DFT results

Ba in Al6Ga30N36
functional: HSE06 configuration-coordinate curves (equal parabolas), with PBE+U band edges corrected to HSE06
nonradiative hole capture barrier: 0.528 eV

Zn center in Al18Ga18N36
functional: VASP (PBE+U)
nonradiative hole capture barrier: 0.0525 eV
log₁₀ of the hole capture rate constant: -5.41 cm³/s
optical emission energy Eem: 3.13 eV

Hg center in Al18Ga12In6N36
functional: VASP (PBE+U)
nonradiative hole capture barrier: 0.334 eV
T_peak (DLTS): 508 K
optical emission energy Eem: 2.09 eV

Be center in AlN
functional: HSE06 configuration-coordinate curves (equal parabolas), with PBE+U band edges corrected to HSE06
nonradiative hole capture barrier: 0.0513 eV